Simulation summary

compound & symmetry & theory & remark & highest Γ-point phonon frequency [cm-1] \\
\hline
BaMgO2 & P3121, #152 & HSE06 & without LO-TO splitting & 637 \\
Sb4Se3 & Pnma, #62 & PET-OMat-S+D3(BJ) (machine-learned potential) & doubtful: it relaxed to a cell whose proportions differ from the given one's by over 8%; without LO-TO splitting & 201 \\
GePtZn2 & P63/mmc, #194 & PET-OMat-S (machine-learned potential) & without LO-TO splitting & 207 \\
AuBiIn & F-43m, #216 & PET-OMat-S (machine-learned potential) & without LO-TO splitting & 88 \\